Calculated properties

At the DFT (PBEsol) level, Hg<sub>2</sub>Ge<sub>2</sub>SeS (P2<sub>1</sub>/m) (2/2 superlattice) shows a formation energy of -0.1 eV/atom. According to HSE06 hybrid DFT, zirconium gallium nitride (Zr<sub>3</sub>GaN) (Cmcm) (remark: doubtful: it includes the strain energy of another functional's geometry) has a formation energy of -1.2 eV/atom. According to rev-vdW-DF2, CrMoO4 (R3m) (1 + 1 superlattice) has a formation energy of -1.9 eV/atom. According to DFT (PBEsol), K<sub>6</sub>OS<sub>2</sub> (P-3m1) has a formation energy of -1.0 eV/atom. According to r²SCAN+rVV10, ScNiGa (Imma) has a formation energy of -0.7 eV/atom. According to RPA@r²SCAN, Ti<sub>2</sub>CdAu intermetallic (P4mm) (1/1 superlattice) has a formation energy of -0.3 eV/atom. At the optPBE-vdW level, gold rhodium sulfide (AuRhS<sub>2</sub>) (P2/c) (remark: doubtful: it includes the strain energy of another functional's geometry) shows a formation energy of -0.4 eV/atom. According to HSE06+D3(BJ), tantalum platinum selenide (TaPtSe<sub>4</sub>) (P-3m1) (1/1 superlattice) (remark: doubtful: it includes the strain energy of another functional's geometry) has a formation energy of -0.6 eV/atom. At the DFT-LDA level, lanthanum iron ruthenium germanide (La<sub>2</sub>FeRuGe<sub>2</sub>) (P-4m2) (1/1 superlattice) (remark: doubtful: it includes the strain energy of another functional's geometry) shows a formation energy of -0.6 eV/atom. At the TPSS level, MgTaPtAu (P4/mmm) (2 + 2 superlattice) shows a formation energy of -0.5 eV/atom. According to MS0, CrFeNi<sub>8</sub> intermetallic (P4/n) (2/2 superlattice) (remark: doubtful: it includes the strain energy of another functional's geometry) has a formation energy of 0.0 eV/atom. According to vdW-DF3-opt1, monoclinic Hf1 S2 Se2 Ta1 (Cm) (remark: doubtful: it includes the strain energy of another functional's geometry) has a formation energy of -1.3 eV/atom. At the DFT-LDA level, Y<sub>2</sub>FeAg intermetallic (P4/mmm) (remark: doubtful: it includes the strain energy of another functional's geometry) shows a formation energy of -0.1 eV/atom. At the HSE06 hybrid DFT level, Li2Lu2Pd2SiGe (R3m) (1 + 1 superlattice) shows a formation energy of -0.8 eV/atom. According to SevenNet-l3i5 (machine-learned potential), Cd<sub>2</sub>OTe (I-42d) has a formation energy of -0.7 eV/atom. According to SevenNet-l3i5 (machine-learned potential), LiBaCaCuO<sub>4</sub> (Pmmm) (1/1 superlattice) has a formation energy of -1.9 eV/atom.